Calculated properties

r2SCAN+rVV10 on rescaled PBEsol geometries run on Rh in Fm-3m, no. 225, surface step with line direction [001] on the (110) plane, not reconstructed, height of one monolayer (remark: this method missed its lab check; run without spin, though a magnetic state lies lower; not converged with the slab's thickness or the k-mesh) finished: E_step per unit length (extrapolated to L → ∞ from terrace widths L = 4.0–14.7 Å) = 76.2 meV/Å